Zr₆Co₆LiNi₂ intermetallic (space group Immm)
functional: PBEsol
DOS within ~0.4 eV of E_F: 1.014 states/eV per atom
excess enthalpy over a mechanical mixture of Immm Zr₂Co₂Li and Immm Zr₂Co₂Ni: -0.524 meV atom⁻¹